Simulation summary

Within PBEsol+U, β-HCoO₂ (10-10) (8.2 Å film) (remark: doubtful: it includes the strain energy of another functional's geometry) is found to have a specific surface energy of 3.25 J m⁻².

Y₃FeAl₃Sn₂ (10-10) (P-62m) (6.2 Å film) was studied in mBEEF (remark: doubtful: it includes the strain energy of another functional's geometry), where its specific surface energy equals 1.12 J m⁻².

TaIr (001) (Pmma) (4.8 Å film) was studied in DFT-PBEsol, where its specific surface energy equals 2.39 J m⁻².

Within hybrid DFT (HSE06), Cd₃ZnS₂Se₂ (010) (Amm2) (5.3 Å film) (remark: doubtful: it includes the strain energy of another functional's geometry) is found to have a specific surface energy of 0.42 J m⁻².

The (100) surface of Rb2NiCl5 (I4mm) (14.1 Å film) was studied in DFT (LDA) (remark: doubtful: it includes the strain energy of another functional's geometry), where its specific surface energy equals 0.21 J m⁻².

Within DFT (r2SCAN), Nb₂Al₃ (100) (C2/m) (3.5 Å film) is found to have a specific surface energy of 2.00 J m⁻².

Within PET-MAD-S 1.6 (machine-learned potential), TiWN₂ (11-20) (P3m1) (7.6 Å film) is found to have a specific surface energy of 1.50 J m⁻².

Within DFT-PBEsol, the (100) surface of Rh7In3 (C2/m) (13.7 Å film) is found to have a specific surface energy of 1.73 J m⁻².

GaAlNP (110) (Pmc2₁) (15.2 Å film) was studied in OFR2 (remark: doubtful: it includes the strain energy of another functional's geometry), where its specific surface energy equals 0.79 J m⁻².

YNi₂CuGa₄ (11-20) (R-3m) (6.1 Å film) was studied in r2SCAN+rVV10, where its specific surface energy equals 1.46 J m⁻².

The (010) surface of Hg2Zn3Se4Te (Imm2) (4.2 Å film) was studied in DFT-PBEsol, where its specific surface energy equals 0.24 J m⁻².

Sc₃NiZn₂ (010) (Cmmm) (13.7 Å film) was studied in MS-PBEl (remark: doubtful: it includes the strain energy of another functional's geometry), where its specific surface energy equals 1.40 J m⁻².